m-HfO2, Nb_Hf–C_O complex by r²SCAN -> metastable E(+2/+1) - E_VBM 2.07 eV, metastable E(+1/0) - E_VBM 1.77 eV, metastable E(0/-1) - E_VBM 1.78 eV
monoclinic ZrO2 (P21/c), Va_Zr–Ge_Zr complex by r²SCAN (remark: the host may rearrange around Ge_Zr–v_Zr(0)) -> metastable E(0/-1) - E_VBM 1.21 eV